DFT results

Within TASK, near-interfacial V_O defect containing 2 added H atoms, a-SiO2 on a-InGaZnO4 (within non-crystalline InGaZnO4, 0.8 Å from interface no. 1) (remark: one site in one model; a metastable level in HSE06; the passivant doesn't stay bonded at the defect; the same calculation in HSE06 missed its lab check) is found to have an E(+3/+2) − E_V, with E_V of amorphous InGaZnO4 of 0.19 eV. Within HISS, V_O–S complex near the a-Al2O3/a-InGaZnO4 interface (within non-crystalline Al2O3, 2.0 Å from interface no. 1) (remark: one site in one model; one charge is only metastable; the same calculation in HSE06 missed its lab check) is found to have an E(+2/+1) − E_V, with E_V of amorphous InGaZnO4 of 3.74 eV. interstitial O near the interface of amorphous HfO2 on amorphous InGaZnO4 (0.5 Å into the amorphous HfO2 from interface 1, bonded to 1 O + 1 Zn at charge +2, bonded to 1 Hf + 1 In + 1 Zn at charge -2) was studied in HISS (remark: one site in one model; includes a wider rearrangement of the stack; the defect moves or rebonds away from this site; not converged with the cell's size; its depth differs with its charge; the same calculation in HSE06 missed its lab check), where its E(0/-2) − E_V, with E_V of amorphous InGaZnO4 equals 2.35 eV.